Computed values

We ran HSE06+D3(BJ) on a 2D form of ordered Cd0.5Hg0.5Te [P21/c] (1L) and found that its valence band maximum below the vacuum level is 5.87 eV.
We ran HSE06 hybrid DFT on the cobalt pyrovanadate (110) surface [C2/m] (9.8 Å thick film) and found that its average nearest-neighbour interatomic distance is 1.757 angstrom, its vertical distance between the film's topmost and bottommost nuclei is 9.430 angstrom and its closest atom–atom distance is 1.676 angstrom.